Computed values

* rhombohedral C$_8$O$_{15}$S(01$\bar{1}$2) slab (No. 146): r2SCAN+rVV10 surface energy per unit area 0.10 J m⁻²
* monoclinic TaSn$_{11}$Mg$_5$CuO$_{30}$(010) slab (No. 8): DFT (r2SCAN) surface energy per unit area 0.91 J m⁻²
* orthorhombic GaCuTeSe(011) slab (No. 24): r2SCAN+rVV10 surface energy per unit area 0.57 J m⁻²
* orthorhombic AlGdO$_3$(001) slab (No. 62): DFT (r2SCAN) (remark: perhaps lowered by a distortion) surface energy per unit area 0.91 J m⁻²